formula & symmetry & case & method & result \\
\hline
cobalt monogermanide (CoGe) & Pnma & - & r²SCAN & modulus of rigidity (G) 99 GPa; Young's modulus 244 GPa \\
MgZnInIrTeO$_{8}$ & P2$_{1}$ & (1 0 0) face, slab: large & the study of adsorption in HSE06+D4 (starting from r²SCAN's structures) & energy of adsorption of OH from the D4-corrected HSE06 hybrid functional 1.29 eV \\
beta-aluminum telluride & P2$_{1}$/c & (0 0 1) face & r²SCAN+rVV10 & valence band maximum below the vacuum level 5.23 eV \\
ordered Mg$_{0.25}$Cd$_{0.75}$O & Cmmm & - & HSE & calculated E$_{g}$ (direct) 1.33 eV; calculated fundamental gap including spin–orbit effects 1.32 eV \\
Cs$_{11}$NaMg$_{2}$Ge$_{16}$ & P2$_{1}$ & - & r²SCAN & ΔH$_{f}$ -0.28 eV/atom \\
CdZnBe2Te4 & I-4 & - & r²SCAN & modulus of rigidity (G) 28 GPa; Young's modulus 71 GPa \\
Ag$_{16}$Mg$_{7}$PtSi$_{8}$Se$_{32}$ & P$\bar{4}$2m & - & HSEsol & calculated fundamental gap including spin–orbit effects 1.08 eV; mass density 5.16 g cm⁻³; decomposition energy (negative if stable) 55 meV atom⁻¹ \\
Pd$_{6}$Hg$_{2}$B & Fm$\bar{3}$m & - & r²SCAN & modulus of rigidity (G) 38 GPa; Young's modulus 106 GPa \\